Calculated properties

Crystal, System, Theory, Remark, O–Ga bond length [Å], Interatomic distance of the O-Ti bond (substrate to adsorbate) [Å]
amorphous InGaZnO4 with 6.9 OH per nm², "surface O atom (bonded to Ga, and to Ti of the adsorbate; 0.5 Å below the adsorbate-free surface's top heavy atom) beside the adsorbed product of the step O-Ti(OiPr)3* + H2O → O-Ti(OH)(OiPr)2* + iPrOH (earlier: Ti(OiPr)4 binds at O-H and loses OiPr as iPrOH), coverage 0.86 per nm²", r²SCAN+rVV10, "one small patch, and a learned potential made the glass; the surface is metastable, as it has a lower form; the product may have lower forms", 1.85, 1.78